## non-crystalline HfO₂ with 6.7 surface OH groups per square nanometer, MoO2Cl2 adsorbed on a full inhibitor layer of butanethiol (bound by BuSH + OH* → C4H9S* + H2O; 3.3 per nm²), less one molecule per cell,, A = 1.19 nm² per cell
transition-state theory on r2SCAN+rVV10 results
remark: not checked against measurements; one patch of a glass that a learned potential made; with estimated vibrations
activation energy for molecular desorption from the Arrhenius equation at 400 °C: 1.18 eV
lg(A/s⁻¹) for desorption of the undissociated molecule, T = 400 °C: 18.2
log10 of the molecular desorption rate constant in s⁻¹ at 250 °C: 6.8
log10 of the molecular desorption rate constant in s⁻¹ at 400 °C: 9.4
log10 of the molecular desorption rate constant in s⁻¹ at 550 °C: 11.0

## atomic P adlayer on the Ni/Si-terminated NiSi(010) surface (b < a < c), in-plane cell area 1.16 nm²
optB88-vdW//rev-vdW-DF2 results
remark: not checked against measurements
adsorbate formation energy averaged over the layer, 0.9 nm⁻², with chemical potentials set by PH₃(g) and H₂(g): -1.38 eV
adsorbate formation energy averaged over the layer, 3.5 nm⁻², with chemical potentials set by PH₃(g) and H₂(g): -1.38 eV
adsorbate formation energy averaged over the layer, 5.2 nm⁻², with chemical potentials set by PH₃(g) and H₂(g): -1.15 eV
adsorbate formation energy averaged over the layer, 6.9 nm⁻², with chemical potentials set by PH₃(g) and H₂(g): -0.99 eV
adsorbate formation energy averaged over the layer, 10.4 nm⁻², with chemical potentials set by PH₃(g) and H₂(g): -0.76 eV
adsorbate formation energy averaged over the layer, 13.9 nm⁻², with chemical potentials set by PH₃(g) and H₂(g): -0.61 eV

## Li adatom on a free-standing graphene monolayer with one missing C atom
rev-vdW-DF2 on r2SCAN+rVV10 geometries results
remark: the same calculation in r2SCAN+rVV10 missed its lab check
adsorption energy at the most stable site, relative to the isolated atom (positive = bound): 2.82 eV
energy at the penetration transition state, referenced to the free atom: -0.12 eV
energy at the most stable site relative to an adatom on the pristine sheet: -1.51 eV
ΔE_TS for passing through the sheet (ref. adatom on pristine sheet): 1.19 eV

## the gas-phase ion-pair formation e⁻ + ZrHF2 → ZrHF⁺ + F⁻ + e⁻
ωB97M-V//ωB97X-D3(BJ) results
remark: not checked against measurements
thermodynamic threshold (T = 0 K): 10.54 eV

## HfI4 adsorbed on TiN(111), with a full layer of NH in the places of the next N, coverage 1.08 per nm², intact
r2SCAN+rVV10 results
remark: an idealized termination
distortion energy of the surface on adsorption: 1.48 eV
adsorbate distortion energy: 4.40 eV
interaction energy of adsorbate and substrate frozen in their adsorbed geometries: -7.79 eV
change in nonlocal dispersion energy on adsorption: -0.96 eV
adsorption-induced change in zero-point energy: 0.01 eV
highest harmonic ν̃ of the adsorbate: 143 cm^-1

## amorphous InGaZnO4 of low density (4.75 g/cm³), O atom (bonded to 2 Ga and 1 Zn; 2.91 Å from the defect) at an O vacancy holding one H (charge -1; as H on metal; the missing O was bonded to 2 In and 1 Zn; nearest metals In at 2.1 Å, In at 2.1 Å, Zn at 2.2 Å, Zn at 2.7 Å and Zn at 3.6 Å)
LAK on r2SCAN geometries results
remark: such values missed their lab check; a learned potential made the glass; metals trap two of the electrons, and in HSE06 such forms are almost never as stable as charge +1
¹⁷O quadrupole coupling C_Q (eQV_zz/h): -3.84 MHz

## Si–H bond scission by HF₂⁻(aq) in the Si(OSiH₃)₃–H cluster representing the native oxide of Si, microsolvated by 3 extra waters, 1 mol/L etchant, associative route
ωB97M-V/SMD//B3LYP-D4 results
remark: this method missed its lab check; in ωB97M-V/SMD it lies below a neighboring minimum, so is no barrier from that side
Gibbs energy of the Si–O cleavage transition state (TS2) at 25 °C measured from the reactants at infinite separation: 61.1 kJ mol⁻¹

## splitting of a free MoO₂Cl₂(OH₂) molecule into neutral MoO₂Cl(OH₂) and Cl fragments
ωB97M-V//ωB97X-D3(BJ) results
remark: not checked against measurements
energy required to break the bond at T = 0 K: 3.42 eV

## reaction [Zr(OH)₂(H₂O)₆]²⁺ + H₂O₂ ⇌ [Zr(O₂)(H₂O)₆]²⁺ + 2 H₂O in aqueous solution, ligand, in any protonation state: peroxide
ωB97M-V/SMD//B3LYP-D4 with 12 explicit outer waters plus a DLPNO-CCSD(T) correction found without them results
remark: not checked against measurements, and ωB97M-V/SMD's mean absolute error on binding constants is 1.8 log units
logarithm of the equilibrium constant (log_10 K) at 25 °C: 9.1

## regular C-C bond with added H near the interface of SiO2 on the polar faces of 4H-SiC (model 4), 1.1 Å inside 4H-SiC from interface 1, SiO₂/4H-SiC on the (0001) Si face
HISS results
remark: one site in one model; the defect moves or rebonds away from this site; the passivant doesn't stay bonded at the defect; not checked against measurements
E_bind of H (isolated-atom reference, positive = stable against loss of the atom), same charge +1 with and without the atom: 4.05 eV
energy released on capture of an isolated hydrogen atom from vacuum (E_F − E_V = 0 in 4H-SiC): 2.83 eV

## diamond cubic Si (space group Fd-3m), Se on Si's site next to Se on Si's site, net spin 0 μB at charge +2 and 1 μB at charge +1
HSE results
remark: such values missed their lab check
reorganization energy in charge state +2, from the optimized geometry of charge state +1: 0.02 eV
S (q = +2, from the q = +1 geometry): 1.0
ħω_eff, charge state q = +2, along the +2/+1 configuration coordinate: 23 meV
reorganization energy in charge state +1, from the optimized geometry of charge state +2: 0.02 eV
S (q = +1, from the q = +2 geometry): 0.99
ħω_eff, charge state q = +1, along the +2/+1 configuration coordinate: 23 meV

## gas-phase ion-pair formation e⁻ + GeEt4 → GeEt3⁺ + C2H5⁻ + e⁻
r2SCAN-D4//ωB97X-D3(BJ) results
remark: not checked against measurements
thermodynamic threshold (T = 0 K): 9.52 eV